Simulation summary

formula & case & theory & remark & I$_{IR}$ per cell (E ⊥ surface) [km/mol] \\
\hline
Si(100)-(2×1), with one H on each dimer atom & band of the antisymmetric N-C stretch of CH3 bonded to N (2 modes per cell) at the reacting site after the step Si-H* + HfCp(NMe2)3 → Si-Hf(C5H5)(NMe2)2* + HNMe2, 1.2 nm² cell & PBEsol & not checked against measurements; the product may have lower forms & 8.5 \\
(0001) face of beta-Si$_{3}$N$_{4}$ carrying 6.0 NH$_{2}$ sites and 6.0 NH sites per nm² & band of the antisymmetric C-H stretch of CH2 bonded to two C (one mode per cell) at the reacting site after the step Ru(chd)(CO)3 → Ru(chd)(CO)2* + CO (chd = 1,3-cyclohexadiene), 1.5 nm² cell & PBEsol & not checked against measurements; the product may have lower forms & 3.8 \\
bare Ru(0001) & band of the Ru-C stretch of CH bonded to two C and Ru (mixed with the skeletal bend at CH bonded to two C and Ru; one mode per cell) at the reacting site before the step C5H5* → C5H4* + H* (earlier: Cp is adsorbed alone), 1.0 nm² cell & PBEsol & not checked against measurements & 0.0 \\
Q³ α-cristobalite SiO$_{2}$(101) surface (4.9 SiOH nm⁻²) & band of the antisymmetric Si-Cl stretch of Cl bonded to Si (2 modes per cell) at the reacting site after the step O-SiMe3* + SiCl4 → O-SiCl3* + SiMe3Cl (earlier: SiMe3(NMe2) binds at O-H and loses NMe2 as HNMe2), 1.6 nm² cell & PBEsol & not checked against measurements; the product may have lower forms & 0.6 \\
OH-terminated amorphous InGaZnO$_{4}$ (6.9 OH nm⁻²) & band of the symmetric Si-Cl stretch of Cl bonded to Si (mixed with the skeletal bend at Si bonded to Cl, two O and Si; one mode per cell) at the reacting site after the step O-H* + O-Si(SiCl3)Cl2* → (O)2Si(SiCl3)Cl* + HCl (earlier: Si2Cl6 binds at O-H and loses Cl as HCl; SiCl3 = trichlorosilyl), 1.2 nm² cell & PBEsol & not checked against measurements; one small patch, and a learned potential made the glass; another conformer than in r2SCAN+rVV10; a dipole slope is far from the other methods'; the product may have lower forms; less sure, as it couples to atoms that were held & 41 \\
hydroxylated monoclinic HfO2(001), with 7.6 bridging OH per nm² & band of the bend of OH bonded to two Hf (mixed with the symmetric Hf-O stretch of O bonded to two Hf; the 5th highest in wavenumber of 5 such; one mode per cell) at the reacting site after the step O-H* + (O)2HfCl2* → (O)3HfCl* + HCl (earlier: HfCl4 binds at O-H and loses Cl as HCl, then the grafted group loses Cl as HCl to another O-H; one surface proton had also moved), 1.1 nm² cell & PBEsol & not checked against measurements; the product may have lower forms; less sure, as it couples to atoms that were held & 6.5 \\